Simulation summary

Q: What does DFT (PBEsol) give for Hf2Si [I4/mcm] (r2SCAN structure)?
A: The average carrier speed at the Fermi level is 4.95 ×10⁵ m/s.

Task: estimate the HSE06 hybrid DFT result for wurtzite ZnO alloyed with Ca at 41.7% of the cation sites (stress-free, one quasi-random Zn28Ca20O48 cell) (remark: not checked against measurements).
Answer: square of the thickness-mode electromechanical coupling factor kt 30.3 %

Task: estimate the PBEsol + Boltzmann transport with a constant mean free path result for YZn12 [I4/mmm] (r2SCAN structure) (remark: not checked against measurements).
Answer: transverse ordinary magnetoresistance Δρ/ρ0 (three-axis mean, B × mean free path = 100 T·nm) 2.9 %, transverse ordinary magnetoresistance Δρ/ρ0 (three-axis mean, B × mean free path = 1000 T·nm) 72 %, longitudinal orbital MR ratio [ρ(B) − ρ(0)]/ρ(0) at Bℓ = 100 T nm, three-axis mean 1.8 % and longitudinal orbital MR ratio [ρ(B) − ρ(0)]/ρ(0) at Bℓ = 1000 T nm, three-axis mean 30 %

Q: What does ωB97M-V/C-PCM//B3LYP-D4 give for HCl-induced rupture of the Zn–O bond of Zn(OH)(H2O)2–OIn(OH)2(H2O) in aqueous medium (cluster representing an oxide of In, Ga, Zn or Sn, like IGZO or ITO) (3 further explicit waters, etchant at 1 mol/L, its parts already together, a path on which the metal first binds the new group) (remark: this method missed its lab check; includes the metal's uptake of water; the metal may hold too few waters; forms with a further bridge, which can be much lower, were left out)?
A: The Gibbs free energy of association of the separated reactants into the reactant complex at 25 °C is -61.8 kJ/mol, the activation free energy from the separated reactants to the first transition state (Zn–Cl bond formation) at 25 °C is -60.7 kJ/mol, the free energy at 25 °C of the intermediate with the bond unbroken and a new non-aqua ligand on the metal centre, relative to the isolated reactants is -90.3 kJ/mol, the Gibbs free energy of TS2 (Zn–O bond cleavage) relative to the separated reactants at 25 °C is -67.5 kJ/mol and the Gibbs free energy of the product complex relative to the separated reactants at 25 °C is -82.6 kJ/mol.

Q: What does DFT (PBEsol) give for the polar Pca2₁ phase of Hf0.5Zr0.5O2 with 12.5 cat.% Ce ((111) film at +2% biaxial strain, one quasi-random Hf14Zr14Ce4O64 cell, single domain, axis 1 the long one and 3 along the polarization as counted from fluorite) (remark: not checked against measurements)?
A: The elastic stiffness constant C11 is 283 GPa, the elastic stiffness constant C22 is 355 GPa, the elastic stiffness constant C33 is 353 GPa, the elastic stiffness constant C23 is 119 GPa, the elastic stiffness constant C13 is 88 GPa and the elastic stiffness constant C12 is 109 GPa.

Q: What does scalar-relativistic r²SCAN give for an isolated He⁰–B⁰ atom pair (lowest electronic state found, spin-unrestricted)?
A: The 2M_S at R = 2 Å is 1, the 2M_S at R = 2.2 Å is 1, the 2M_S at R = 2.4 Å is 1 and the 2M_S at R = 2.6 Å is 1.

Q: What does LAK on r²SCAN geometries give for an O atom (bonded to 1 In and 2 Ga; 3.54 Å from the defect) at an O vacancy (charge +2; the missing O was bonded to 1 Ga and 2 Zn; nearest metals Zn at 2.3 Å, Ga at 2.3 Å, Ga at 3.0 Å, Zn at 3.2 Å and Ga at 3.8 Å) in low-density a-InGaZnO4 (ρ = 5.53 g/cm³) (remark: such values missed their lab check; a learned potential made the glass; includes a lasting rearrangement of the glass)?
A: The C_Q (e²qQ/h) of ¹⁷O is 4.66 MHz.

Q: What does optB86b-vdW on r²SCAN geometries give for Ru on B's site in TiB2 [P6/mmm] (remark: not checked against measurements; may not be converged with the cell's size)?
A: The heat of solution of ruthenium (references: bulk Ru and bulk B) is 7.34 eV.

Q: What does RPBE//rev-vdW-DF2 give for *SiHN(CH3)2 → *N(CH3)2 + *SiH on the Si-terminated (112) facet of tetragonal-phase MoSi2 (remark: not checked against measurements; the surface itself rearranges)?
A: The ΔE of reaction with adsorbates at infinite separation is -0.21 eV.

Q: What does detailed balance with unit sticking on optB88-vdW//rev-vdW-DF2 give for Hacac adsorbed on Al/Co-terminated CoAl(110) (Hacac: acetylacetone (enol)) (remark: the same calculation in rev-vdW-DF2 missed its lab check on binding energies)?
A: The log10 of the rate constant for desorption in s⁻¹ at 200 °C is 4.3, the log10 of the rate constant for desorption in s⁻¹ at 300 °C is 7.0 and the log10 of the rate constant for desorption in s⁻¹ at 400 °C is 8.8.

Q: What does HSE06 on r²SCAN+rVV10 geometries give for a substrate-free ZrO2 film 5 cation layers thick, cut parallel to the (110) plane of the tetragonal P42/nmc crystal (indexed on a 3.6 × 3.6 × 5.2 Å cell, bare, held to its symmetry) (remark: not checked against measurements; keeps its phase only while its symmetry is held; the k-mesh can miss a band edge)?
A: The depth of the bulk conduction band minimum below the mean vacuum level of the two faces is 3.14 eV.

Q: What does PBEsol on rescaled r²SCAN geometries (VASP) give for Cu_Al at the ISF on the (111) plane in aluminium [Fm-3m] (relative to its site in the bulk) (remark: not checked against measurements)?
A: The site energy ΔE in a hexagonal (ABA) stacking environment, 1.2 Å from the central plane of the planar defect is 0.045 eV, the site energy at 3.5 Å from the fault center (cubic stacking) is 0.042 eV and the site energy at 5.8 Å from the fault center (cubic stacking) is -0.022 eV.

Task: estimate the optB88-vdW//r²SCAN+rVV10 result for the reaction O-H* + MoOCl4 → O-MoOCl3* + HCl at a full inhibitor layer of acetylacetone (enol) (bound by Hacac + OH* → C5H7O2* + H2O; 3.6 per nm²), less one molecule per cell, on a-Al2O3 with a surface OH coverage of 7.2 per nm² (1.11 nm² cell) (remark: not checked against measurements; from a constrained structure, not a true saddle; one patch of a glass that a learned potential made; the slab has a lower form).
Answer: TS energy relative to separated reactants -0.63 eV, surface reaction barrier starting from the adsorbed state 0.30 eV and change in transition-state energy on inhibition, inhibited minus uninhibited, most favourable site on each surface 0.57 eV

Task: estimate the r²SCAN-D4//ωB97X-D3(BJ) result for the product complex of the gas-phase reaction Hf(CH3O)(MeCp)2(CH3) + B(OH)(OSiH3)2 → Hf(OB(OSiH3)2)(MeCp)2(CH3) + CH3OH (singlet; second reactant: a molecular model of boron's hydroxyl; surface modeled: silica) (remark: not checked against measurements).
Answer: relative enthalpy at 298 K (vs. separated reactants) -52.4 kJ/mol

Task: estimate the harmonic transition-state theory on RPBE//rev-vdW-DF2 result for the reaction CN* → C* + N* on Si-terminated CoSi2(111) precovered with 16.1 Si per nm² (1.12 nm² cell) (remark: the surface itself rearranges; the saddle has no imaginary mode on a rigid slab; the products may have a lower form, or attract).
Answer: log10 of the reverse reaction rate per site in s⁻¹ at unit coverages and 300 °C 8.7

Task: estimate the r2SCAN meta-GGA result for an In atom (bonded to 5 O; to 6 O without the defect; 2.59 Å from the defect) at an O vacancy (charge 0; the missing O was bonded to 3 In and 1 Ga; nearest metals Ga at 1.7 Å, In at 2.2 Å, In at 2.5 Å, In at 2.6 Å and Zn at 3.1 Å) in a-InGaZnO (In:Ga:Zn = 1:3:2) (remark: such values missed their lab check, which had only other elements; a learned potential made the glass; the sign means little, as η is near 1).
Answer: nuclear quadrupole interaction constant C_Q(¹¹⁵In) -73 MHz and asymmetry ηQ of the quadrupole coupling tensor 0.97

Task: estimate the HSE06 on r²SCAN geometries result for S substituting for C at the 30° C-core basal Shockley partial in carborundum [P63mc] (4H polytype, Burgers vector 1/3⟨1-100⟩, line along ⟨11-20⟩, glide plane (0001), core structure: glide set, with its core atoms paired along the line, one defect per 12.3 Å of line) (remark: the same calculation in r2SCAN missed its lab check in Si).
Answer: Eb to the dislocation (Eb > 0 attractive), EF at midgap, q_core = 0, q_bulk = +2 1.84 eV, binding energy to the dislocation in charge state +2 (positive = attractive) 0.70 eV, binding energy to the dislocation in charge state +1 (positive = attractive) 2.59 eV and binding energy to the dislocation in charge state 0 (positive = attractive) 4.08 eV

Q: What does CCSD(T)//PBE0-D3(BJ) give for the gas-phase reaction Hf(NHtBu)(OMe)3 → Hf(NH2)(OMe)3 + Me2C=CH2 (remark: not checked against measurements)?
A: The ΔH^‡(298 K), single step is 291.1 kJ/mol.

Q: What does scalar-relativistic Hartree-Fock give for an isolated F⁰–Pt⁰ atom pair (lowest electronic state found, classical scattering by the repulsive part of the potential, by centre-of-mass energy) (remark: not checked against measurements)?
A: The momentum-transport cross section for collisions at 100 eV is 3.15 Å², the momentum-transport cross section for collisions at 300 eV is 1.93 Å², the momentum-transport cross section for collisions at 1000 eV is 1.02 Å² and the momentum-transport cross section for collisions at 3000 eV is 0.503 Å².

Task: estimate the rev-vdW-DF2 result for Cp(ads) + O(ads) → cyclo[CCHCHCHCH](ads) + OH(ads) on the Ni(111) surface (remark: not checked against measurements).
Answer: ΔE of reaction with adsorbates at infinite separation 0.90 eV

Q: What does r²SCAN+rVV10 give for an isolated Rh atom on suspended single-layer h-BN with a V_B defect whose 3 nearest-neighbour atoms are replaced by O (remark: not checked against measurements; a trap on the path costs more to leave)?
A: The activation energy for penetration of the sheet from the site where it lands is 1.52 eV.

Q: What does PBEsol ΔSCF on r²SCAN+rVV10 geometries give for a C atom (bonded to 3 H and C; C-C 1.52 Å) of gaseous (2,4-dimethylpentadienyl)(ethylcyclopentadienyl)ruthenium (Ru(EtCp)(dmpd)) (isolated molecule) (remark: its lab check passed, but lacked some of these elements)?
A: The C 1s binding energy (referenced to the vacuum level, calibrated to one measured line) is 290.24 eV and the C 1s core-level shift with respect to C bound to 4 H atoms in gaseous CH4 is -0.60 eV.

Task: estimate the PBE0-D3(BJ)/SMD//B3LYP-D4 result for the aqueous cleavage of the Si-O bond of SiF3-OSi(NH2)3 (a cluster model of silicon oxynitride) by water (3 further explicit waters, in pure water, an alternative to the lowest path found, associative path) (remark: this method missed its lab check).
Answer: Gibbs free energy of activation ΔG‡ at 25 °C for the greatest climb from the reactants or any previously reached minimum 60.7 kJ/mol

Q: What does r²SCAN-D4//ωB97X-D3(BJ) give for the gas-phase dissociation EtPO3H2 → PO(OH)2 + C2H5 (parent molecule: ethylphosphonic acid) (remark: not checked against measurements)?
A: The bond dissociation energy at 0 K is 3.48 eV.